Computed values

BiGa₂Rh₄Nb₄Sb (I-4), on the lattice of Nb4Co4Ga2BiSb by r2SCAN meta-GGA → lowest optical phonon at the zone centre (negative if imaginary) 112.6 cm⁻¹
WLuN₃ (R3c) by r2SCAN meta-GGA → lowest optical phonon at the zone centre (negative if imaginary) 112.3 cm⁻¹, mean electronic relative permittivity 10.68, long-wavelength refractive index (mean over directions) 3.268
SrPdO3 (P6322) by SevenNet-0 (machine-learned potential) → lowest optical phonon at the zone centre (negative if imaginary) 36.19 cm⁻¹
GaCuNiPd (I-4m2) by DFT (PBEsol) → lowest optical phonon at the zone centre (negative if imaginary) 143.5 cm⁻¹, resistivity from phonons at 300 K (in the basal plane) 5.536 μΩ cm, resistivity from phonons at 300 K (along c) 2.795 μΩ cm, electron-phonon coupling constant λ 0.148, electrons' mean free path at 300 K 25.24 nm
KCsSe (F-43m) by r2SCAN meta-GGA → lowest optical phonon at the zone centre (negative if imaginary) 83.14 cm⁻¹, mean lattice thermal conductivity at 300 K 0.687 W/(m K), mean lattice thermal conductivity at 300 K with a single isotope of each element 0.687 W/(m K)
trirutile-type Bi₂MgO₆, +0.5% biaxial strain in the (001) plane by PET-OMat-S (machine-learned potential) → lowest optical phonon at the zone centre (negative if imaginary) -47.45 cm⁻¹
La2LiCuZn4 (Amm2) by DFT (PBEsol) → lowest optical phonon at the zone centre (negative if imaginary) 60.65 cm⁻¹
SnHgAg₂S₄ (I-42m), -1% uniaxial strain along [001] by DFT (PBEsol) → lowest optical phonon at the zone centre (negative if imaginary) 26.35 cm⁻¹
AlSiS (R-3m), at 1 GPa by rev-vdW-DF2 → lowest optical phonon at the zone centre (negative if imaginary) 76.91 cm⁻¹, mean lattice thermal conductivity at 300 K 24.12 W/(m K), lattice thermal conductivity across the c axis at 300 K 33.51 W/(m K), lattice thermal conductivity along the c axis at 300 K 5.337 W/(m K), mean lattice thermal conductivity at 300 K with a single isotope of each element 24.60 W/(m K)
AgLi₄Cl₅ (R3m), +2% uniaxial strain along [1-100], other dimensions held by r2SCAN meta-GGA → lowest optical phonon at the zone centre (negative if imaginary) 20.55 cm⁻¹, mean electronic relative permittivity 2.591, long-wavelength refractive index (mean over directions) 1.610
K₂PbCl₆ (potassium hexachloroplumbate) (P-3m1) by r2SCAN meta-GGA → lowest optical phonon at the zone centre (negative if imaginary) -49.38 cm⁻¹
MoInO₄F (C2/m), at 6 GPa by DFT (PBEsol) → lowest optical phonon at the zone centre (negative if imaginary) -47.29 cm⁻¹, mean electronic relative permittivity 3.632, long-wavelength refractive index (mean over directions) 1.906
SbAlO2S (P4mm) by HSE06 hybrid DFT (remark: doubtful) → lowest optical phonon at the zone centre (negative if imaginary) -71.64 cm⁻¹
HfAuCu4 (F-43m), at 4 GPa by HSE06 hybrid DFT → lowest optical phonon at the zone centre (negative if imaginary) 104.5 cm⁻¹
Mo2GaC (R3m) by HSE06 hybrid DFT → lowest optical phonon at the zone centre (negative if imaginary) 116.4 cm⁻¹
Al₅InPAs₅ (Pmm2), at 2 GPa by r2SCAN meta-GGA → lowest optical phonon at the zone centre (negative if imaginary) 54.75 cm⁻¹, mean lattice thermal conductivity at 300 K 32.96 W/(m K), mean lattice thermal conductivity at 300 K with a single isotope of each element 33.00 W/(m K)